formula, space group, case, theory, result
SnSi5C6, Pm, -, GLLB-SC, hole mass (harmonic mean over directions) 0.585 m_e
KNbO3, P4mm, uniaxially strained by +1.6% along [100], r2SCAN+D3(BJ), "energy relative to the unstrained cell 3.433 meV/atom; uniaxial stress, positive in tension 5.333 GPa"